Relaxed structures from a DFT study of interstitial F at the Ga core of the perfect 60° dislocation in GaAs (F-43m)

They can include metastable forms and reference structures, such as a clean host or a free molecule. Learned potentials proposed many of the starting structures, and made any amorphous part.

The defect in the dipole's cell (As288FGa288, charge -3), relaxed in r2SCAN:
577
Lattice="18.9511 -19.7375 -0.8986 22.6495 19.7375 0.508 0 0 16.0337" pbc="T T T"
As 24.826 -0.423 -0.197
Ga 27.081 0.463 -0.216
As 23.012 -3.705 0.017
Ga 18.331 -2.883 0.002
Ga 25.323 -2.858 0.023
F 30.336 0.258 -0.004
Ga 23.175 -6.166 0.141
As 16.096 -3.76 0.087
As 20.65 -16.855 0.194
Ga 16.102 -16.051 0.25
Ga 23.025 -16.021 0.197
As 23.189 -13.553 0.23
Ga 25.552 -12.754 0.248
As 25.606 -10.265 0.229
Ga 20.918 -9.453 0.219
As 20.867 -6.993 0.162
As 27.959 -6.902 0.205
Ga 16.258 -6.203 0.222
As 30.337 -3.394 0.178
As 16.265 -13.593 0.318
Ga 18.565 -12.748 0.258
As 18.615 -10.291 0.263
Ga 27.954 -9.416 0.269
Ga 30.301 -5.939 0.267
Ga 14.056 -9.498 0.383
As 14.005 -7.072 0.388
Ga 11.645 -3.027 0.414
Ga 32.91 -2.692 0.435
As 11.141 -0.651 0.387
As 11.775 -10.309 0.51
Ga 9.471 -6.381 0.62
As 40.469 -0.439 0.611
As 33.545 -0.287 0.551
Ga 35.931 0.418 0.617
As 7.16 -7.062 0.728
As 9.471 -3.995 0.741
As 36.448 2.853 0.818
Ga 5.178 -2.854 0.87
Ga 1.224 0.444 1.019
Ga 32.114 3.909 1.023
Ga 34.425 7.015 0.957
As 5.726 -0.437 1.065
Ga 8.146 0.333 1.065
As 8.825 2.749 1.135
As 32.121 6.316 1.067
Ga 29.81 10.262 1.176
As 29.852 3.18 1.337
Ga 11.357 3.46 1.267
As 11.314 6.012 1.251
Ga 13.65 6.937 1.33
Ga 27.565 7.059 1.318
As 13.655 9.457 1.273
As 27.515 9.489 1.296
Ga 16.005 10.275 1.34
As 16.069 12.757 1.324
Ga 25.329 13.6 1.344
As 18.403 6.149 1.42
As 25.312 6.172 1.395
Ga 20.712 6.976 1.425
As 20.669 9.439 1.383
Ga 22.974 10.276 1.365
As 23.03 12.736 1.377
Ga 18.43 13.558 1.377
As 18.639 16.019 1.418
As 25.51 16.051 1.411
Ga 21.01 16.863 1.441
As 16.248 2.836 1.474
Ga 18.555 3.683 1.514
Ga 25.472 3.718 1.485
As 14.44 -0.546 1.55
As 23.219 2.856 1.554
Ga 16.667 0.385 1.677
As 21.366 -0.438 1.773
Ga 23.636 0.413 1.778
Ga 30.256 0.836 1.834
As 28.179 -0.342 1.918
As 19.515 -3.718 2.028
Ga 21.793 -2.88 1.993
As 26.602 -3.648 2.071
Ga 14.928 -2.935 2.073
Ga 28.947 -2.715 2.123
As 17.205 -16.885 2.237
Ga 19.533 -16.024 2.207
Ga 22.033 -12.732 2.235
As 22.088 -10.267 2.226
Ga 24.418 -9.445 2.223
As 17.412 -7.021 2.226
As 24.383 -6.973 2.161
Ga 19.69 -6.174 2.159
Ga 26.711 -6.118 2.187
As 19.706 -13.565 2.254
Ga 15.159 -12.75 2.339
As 29.117 -10.304 2.293
Ga 17.47 -9.469 2.273
As 31.474 -6.869 2.298
As 15.188 -10.311 2.371
Ga 12.863 -6.278 2.41
Ga 33.861 -6.117 2.418
As 12.747 -3.863 2.397
As 34.038 -3.647 2.438
Ga 10.628 -9.542 2.54
Ga 36.472 -2.864 2.527
As 10.608 -7.138 2.597
As 37.052 -0.443 2.59
Ga 39.403 0.412 2.622
Ga 32.535 0.677 2.625
Ga 6.074 -6.211 2.754
As 6.164 -3.777 2.849
Ga 8.465 -3.096 2.787
Ga 35.423 3.754 2.851
As 35.523 6.186 2.94
As 2.295 -0.409 3.023
As 33.145 3.035 3
As 9.058 -0.728 3.091
Ga 4.665 0.441 3.064
As 5.21 2.87 3.098
Ga 7.655 3.628 3.133
Ga 30.982 7.075 3.108
As 7.76 6.12 3.159
Ga 10.138 6.906 3.234
As 30.958 9.488 3.154
As 12.666 2.709 3.311
As 28.702 6.292 3.319
Ga 12.487 10.343 3.255
Ga 26.385 10.319 3.299
As 26.421 12.754 3.331
Ga 13.146 0.237 3.432
Ga 14.986 3.641 3.433
Ga 28.8 3.867 3.417
As 14.875 6.128 3.36
As 21.879 6.154 3.436
Ga 17.207 6.967 3.407
Ga 24.164 6.993 3.397
As 17.18 9.442 3.357
As 24.11 9.449 3.363
Ga 19.511 10.262 3.382
As 19.576 12.726 3.382
Ga 21.904 13.564 3.387
As 22.111 16.022 3.438
Ga 24.441 16.897 3.429
As 19.763 2.856 3.544
As 26.601 2.909 3.516
Ga 22.046 3.695 3.536
As 17.887 -0.448 3.726
Ga 20.148 0.406 3.728
As 24.807 -0.422 3.848
Ga 27.044 0.49 3.875
As 23.012 -3.705 4.026
Ga 18.329 -2.884 4.009
Ga 25.322 -2.857 4.038
As 16.094 -3.761 4.095
As 20.651 -16.854 4.204
Ga 23.026 -16.021 4.206
As 23.189 -13.554 4.239
As 25.606 -10.266 4.237
Ga 20.918 -9.453 4.228
As 20.867 -6.993 4.171
As 27.959 -6.903 4.215
Ga 16.257 -6.204 4.231
Ga 23.174 -6.166 4.15
As 30.347 -3.409 4.19
Ga 16.109 -16.051 4.258
As 16.269 -13.593 4.326
Ga 25.552 -12.755 4.257
Ga 18.568 -12.748 4.266
As 18.616 -10.291 4.271
Ga 27.953 -9.416 4.278
Ga 30.305 -5.95 4.273
Ga 14.052 -9.501 4.392
As 14.003 -7.074 4.396
Ga 11.645 -3.024 4.422
Ga 32.924 -2.741 4.437
As 11.142 -0.649 4.396
As 11.771 -10.316 4.52
As 33.637 -0.36 4.513
Ga 9.471 -6.376 4.628
As 40.472 -0.438 4.626
Ga 35.995 0.416 4.598
As 7.16 -7.055 4.733
As 9.472 -3.991 4.749
As 36.458 2.856 4.828
Ga 5.178 -2.854 4.878
Ga 1.225 0.444 5.032
Ga 34.414 7.005 4.971
As 5.726 -0.437 5.071
Ga 8.146 0.333 5.072
As 8.825 2.749 5.143
Ga 32.079 3.894 5.062
As 32.108 6.303 5.087
Ga 29.809 10.269 5.179
Ga 11.357 3.46 5.275
As 11.314 6.012 5.26
Ga 13.651 6.937 5.339
Ga 27.543 7.107 5.301
As 13.655 9.457 5.282
As 27.505 9.523 5.291
Ga 16.005 10.276 5.35
As 16.068 12.758 5.335
As 29.889 2.982 5.399
As 18.404 6.149 5.427
As 25.306 6.179 5.402
Ga 20.714 6.976 5.433
As 20.67 9.439 5.389
Ga 22.976 10.277 5.371
As 23.03 12.736 5.384
Ga 18.429 13.556 5.386
Ga 25.331 13.595 5.351
As 18.642 16.016 5.428
As 25.511 16.047 5.418
Ga 21.012 16.864 5.45
As 16.249 2.836 5.482
Ga 18.556 3.683 5.521
Ga 25.46 3.723 5.51
As 14.442 -0.544 5.559
As 23.206 2.862 5.561
Ga 16.67 0.386 5.685
As 21.328 -0.444 5.777
Ga 23.581 0.414 5.784
As 28.319 -0.332 5.883
As 19.51 -3.721 6.036
Ga 21.787 -2.883 6
As 26.602 -3.649 6.08
Ga 14.929 -2.933 6.081
Ga 28.951 -2.722 6.129
As 17.204 -16.886 6.249
Ga 19.533 -16.026 6.217
Ga 22.033 -12.733 6.244
As 22.087 -10.269 6.234
Ga 24.417 -9.446 6.231
As 17.411 -7.021 6.235
As 24.382 -6.975 6.17
Ga 19.688 -6.175 6.167
Ga 26.709 -6.117 6.196
As 19.705 -13.566 6.263
Ga 15.164 -12.747 6.347
As 29.118 -10.303 6.302
Ga 17.47 -9.469 6.281
As 31.476 -6.866 6.311
As 15.19 -10.309 6.38
Ga 12.865 -6.274 6.418
Ga 33.863 -6.117 6.433
As 12.748 -3.859 6.405
Ga 10.63 -9.533 6.546
As 34.043 -3.646 6.459
Ga 36.475 -2.862 6.535
Ga 32.672 0.606 6.524
As 10.61 -7.131 6.604
As 37.041 -0.441 6.611
Ga 39.395 0.411 6.637
Ga 30.313 0.792 6.66
Ga 6.074 -6.211 6.763
Ga 8.464 -3.095 6.796
As 6.163 -3.776 6.858
Ga 35.428 3.758 6.864
As 35.53 6.188 6.949
As 2.301 -0.41 7.031
As 33.166 3.008 7
As 9.056 -0.727 7.1
Ga 4.669 0.44 7.072
As 5.212 2.87 7.107
Ga 7.656 3.628 7.142
Ga 30.972 7.099 7.109
As 7.761 6.121 7.168
Ga 10.139 6.907 7.242
As 30.958 9.508 7.16
As 12.666 2.709 7.32
Ga 28.776 3.967 7.311
As 28.675 6.367 7.292
Ga 12.488 10.345 7.265
Ga 26.387 10.316 7.315
As 26.421 12.752 7.343
Ga 13.145 0.237 7.441
Ga 14.987 3.64 7.442
As 14.876 6.127 7.369
As 21.879 6.156 7.447
Ga 17.208 6.965 7.415
Ga 24.163 7.001 7.404
As 17.181 9.44 7.365
As 24.109 9.455 7.373
Ga 19.512 10.26 7.391
As 19.577 12.724 7.391
Ga 21.906 13.562 7.395
As 22.113 16.021 7.446
Ga 24.443 16.896 7.436
As 26.622 2.886 7.499
Ga 22.04 3.696 7.545
As 19.76 2.857 7.555
As 17.884 -0.447 7.74
Ga 20.144 0.408 7.745
As 24.762 -0.432 7.82
Ga 27.014 0.42 7.798
As 23.005 -3.711 8.033
Ga 18.33 -2.883 8.019
Ga 25.312 -2.858 8.039
As 16.094 -3.759 8.104
As 20.654 -16.855 8.212
Ga 23.028 -16.021 8.215
As 23.19 -13.553 8.247
As 25.608 -10.264 8.246
Ga 20.917 -9.455 8.236
As 20.864 -6.996 8.179
As 27.962 -6.898 8.223
Ga 16.259 -6.201 8.239
Ga 23.171 -6.17 8.158
As 30.359 -3.391 8.194
Ga 16.108 -16.052 8.27
As 16.268 -13.594 8.335
Ga 25.553 -12.753 8.266
Ga 18.567 -12.749 8.276
As 18.614 -10.292 8.28
Ga 27.955 -9.412 8.286
Ga 30.307 -5.936 8.285
Ga 14.058 -9.493 8.399
As 14.006 -7.068 8.404
Ga 11.645 -3.024 8.431
As 11.141 -0.648 8.404
As 11.777 -10.3 8.527
Ga 32.948 -2.692 8.452
Ga 9.471 -6.377 8.636
As 40.481 -0.441 8.633
As 33.626 -0.31 8.579
Ga 35.98 0.407 8.63
As 7.159 -7.054 8.743
As 9.472 -3.991 8.758
As 36.461 2.848 8.838
Ga 5.177 -2.854 8.887
Ga 1.231 0.442 9.039
Ga 32.104 3.941 9.034
Ga 34.425 7.026 8.972
As 5.724 -0.437 9.082
Ga 8.146 0.333 9.082
As 32.118 6.342 9.082
Ga 30.266 0.864 9.203
As 8.825 2.749 9.152
Ga 29.808 10.271 9.189
As 29.83 3.245 9.34
Ga 11.357 3.459 9.284
As 11.314 6.011 9.269
Ga 13.651 6.936 9.348
Ga 27.547 7.092 9.324
As 13.656 9.455 9.291
As 27.508 9.513 9.31
As 16.072 12.753 9.345
As 18.403 6.15 9.437
As 25.306 6.177 9.406
Ga 20.713 6.978 9.442
As 20.669 9.44 9.4
Ga 16.007 10.273 9.358
Ga 22.975 10.278 9.382
As 23.03 12.737 9.395
Ga 18.432 13.554 9.395
Ga 25.33 13.598 9.362
As 18.643 16.014 9.437
As 25.51 16.049 9.429
As 16.248 2.837 9.492
Ga 18.554 3.684 9.532
Ga 25.466 3.721 9.474
Ga 21.014 16.862 9.459
As 14.44 -0.545 9.569
As 23.212 2.861 9.565
Ga 16.667 0.386 9.697
As 21.342 -0.441 9.791
As 28.251 -0.3 9.849
Ga 23.602 0.415 9.793
As 19.511 -3.72 10.045
Ga 21.788 -2.882 10.009
As 26.608 -3.634 10.081
Ga 14.928 -2.933 10.09
Ga 28.948 -2.679 10.113
Ga 19.537 -16.024 10.225
As 22.089 -10.266 10.242
Ga 24.419 -9.442 10.239
As 17.411 -7.022 10.243
As 24.387 -6.97 10.177
Ga 19.688 -6.175 10.176
Ga 26.714 -6.106 10.201
As 17.211 -16.885 10.256
As 19.708 -13.564 10.271
Ga 22.035 -12.731 10.252
As 29.118 -10.304 10.309
Ga 17.468 -9.471 10.289
As 31.478 -6.869 10.315
Ga 15.155 -12.753 10.353
As 15.187 -10.313 10.387
Ga 12.864 -6.275 10.427
Ga 33.865 -6.119 10.44
As 12.747 -3.86 10.414
As 34.045 -3.652 10.464
Ga 36.477 -2.868 10.546
Ga 32.367 0.667 10.507
Ga 10.629 -9.535 10.556
As 10.609 -7.132 10.614
As 37.076 -0.451 10.612
Ga 39.416 0.41 10.646
Ga 6.074 -6.21 10.773
Ga 8.465 -3.095 10.805
As 6.164 -3.776 10.867
Ga 35.398 3.743 10.854
As 35.518 6.179 10.95
As 2.295 -0.41 11.046
As 33.121 3.003 10.987
As 9.058 -0.727 11.108
Ga 4.665 0.439 11.084
As 5.21 2.87 11.117
Ga 30.975 7.095 11.117
Ga 7.655 3.628 11.151
As 7.76 6.121 11.176
As 30.957 9.505 11.17
As 12.666 2.709 11.329
As 28.684 6.342 11.325
Ga 10.139 6.906 11.251
Ga 12.488 10.344 11.272
Ga 26.386 10.32 11.324
Ga 28.758 3.928 11.377
As 14.876 6.128 11.379
Ga 17.208 6.967 11.426
Ga 24.165 6.994 11.412
As 17.181 9.442 11.377
As 24.111 9.45 11.381
Ga 19.512 10.261 11.401
As 19.577 12.726 11.402
As 26.421 12.755 11.352
Ga 21.905 13.563 11.407
Ga 24.442 16.895 11.448
Ga 13.145 0.237 11.452
As 26.587 2.918 11.509
Ga 14.987 3.641 11.452
Ga 22.046 3.697 11.55
As 21.879 6.155 11.455
As 22.111 16.022 11.458
As 19.764 2.856 11.563
As 17.887 -0.448 11.749
As 24.81 -0.417 11.832
Ga 20.148 0.406 11.754
Ga 27.051 0.495 11.782
As 23.012 -3.703 12.041
Ga 18.33 -2.883 12.027
Ga 25.321 -2.851 12.043
As 16.094 -3.761 12.112
As 20.652 -16.854 12.223
Ga 23.027 -16.021 12.224
Ga 20.918 -9.453 12.244
As 20.868 -6.992 12.187
As 27.961 -6.899 12.228
Ga 16.257 -6.203 12.248
Ga 23.175 -6.164 12.165
As 30.348 -3.399 12.189
Ga 16.104 -16.05 12.269
As 16.267 -13.592 12.34
As 23.189 -13.553 12.256
Ga 25.553 -12.754 12.274
Ga 18.566 -12.748 12.282
As 18.616 -10.291 12.288
As 25.607 -10.264 12.254
Ga 27.954 -9.414 12.293
Ga 30.307 -5.943 12.285
Ga 14.054 -9.499 12.407
As 14.004 -7.072 12.412
Ga 11.646 -3.024 12.44
Ga 32.926 -2.713 12.449
As 11.142 -0.649 12.415
As 33.594 -0.316 12.436
As 11.773 -10.311 12.534
Ga 9.471 -6.376 12.646
Ga 35.968 0.418 12.586
As 40.469 -0.439 12.656
As 7.16 -7.055 12.753
As 9.472 -3.991 12.767
As 36.451 2.855 12.83
Ga 5.178 -2.855 12.897
Ga 32.091 3.921 13.025
Ga 34.419 7.012 12.978
As 5.727 -0.438 13.089
Ga 8.147 0.332 13.09
Ga 1.223 0.444 13.056
As 32.11 6.324 13.091
As 8.826 2.749 13.161
Ga 29.81 10.27 13.2
As 29.863 3.091 13.348
Ga 11.357 3.46 13.293
As 11.314 6.012 13.277
Ga 27.545 7.105 13.333
As 13.655 9.458 13.3
As 27.507 9.522 13.32
As 18.405 6.149 13.446
As 25.307 6.18 13.42
Ga 13.651 6.937 13.357
As 20.671 9.438 13.409
Ga 16.005 10.277 13.37
Ga 22.977 10.275 13.39
As 23.031 12.734 13.403
As 16.069 12.759 13.357
Ga 18.43 13.557 13.407
Ga 25.332 13.593 13.373
As 25.512 16.046 13.438
As 16.25 2.836 13.501
Ga 18.558 3.682 13.54
Ga 25.456 3.724 13.507
Ga 20.715 6.976 13.452
As 18.64 16.017 13.452
Ga 21.01 16.864 13.47
As 14.443 -0.545 13.578
As 23.207 2.859 13.577
Ga 16.671 0.385 13.706
As 21.352 -0.44 13.798
As 28.252 -0.352 13.815
Ga 23.615 0.414 13.796
Ga 21.792 -2.881 14.017
Ga 30.365 0.76 14.042
As 19.514 -3.718 14.053
As 26.6 -3.651 14.091
Ga 14.929 -2.934 14.099
Ga 28.947 -2.733 14.125
Ga 19.527 -16.026 14.233
Ga 24.417 -9.446 14.248
As 24.383 -6.974 14.185
Ga 19.69 -6.173 14.184
Ga 26.711 -6.12 14.21
As 17.195 -16.886 14.262
As 19.703 -13.566 14.279
Ga 22.031 -12.733 14.26
As 22.087 -10.268 14.251
As 29.118 -10.302 14.317
Ga 17.471 -9.468 14.297
As 17.413 -7.02 14.251
As 31.473 -6.861 14.326
Ga 15.164 -12.747 14.361
As 15.19 -10.308 14.395
Ga 12.864 -6.277 14.435
Ga 33.858 -6.105 14.45
As 12.748 -3.862 14.423
As 34.031 -3.628 14.477
Ga 32.721 0.655 14.484
Ga 10.629 -9.539 14.563
As 10.609 -7.136 14.621
Ga 36.464 -2.855 14.554
As 36.995 -0.428 14.625
Ga 39.367 0.413 14.656
Ga 6.074 -6.213 14.783
Ga 8.464 -3.097 14.814
As 6.163 -3.778 14.876
Ga 35.432 3.76 14.866
As 33.156 3.037 14.984
As 35.529 6.191 14.959
As 9.055 -0.729 15.117
As 2.303 -0.411 15.051
Ga 4.67 0.441 15.09
As 5.212 2.871 15.124
Ga 30.982 7.087 15.128
Ga 7.656 3.629 15.159
As 7.761 6.122 15.184
As 30.958 9.498 15.179
As 12.666 2.708 15.337
Ga 28.77 3.92 15.347
As 28.692 6.329 15.316
Ga 10.139 6.908 15.259
Ga 12.487 10.348 15.281
Ga 26.39 10.311 15.342
As 14.876 6.127 15.386
Ga 17.208 6.965 15.432
Ga 24.166 6.996 15.425
As 17.181 9.44 15.383
As 24.111 9.451 15.393
Ga 19.512 10.26 15.409
As 19.578 12.724 15.409
As 26.423 12.748 15.366
Ga 21.906 13.561 15.413
Ga 13.144 0.236 15.458
As 26.606 2.895 15.519
Ga 14.986 3.64 15.459
As 21.882 6.154 15.466
As 22.112 16.02 15.465
Ga 24.443 16.896 15.454
As 19.765 2.856 15.574
Ga 22.047 3.694 15.565
As 17.894 -0.446 15.758
Ga 20.158 0.406 15.763
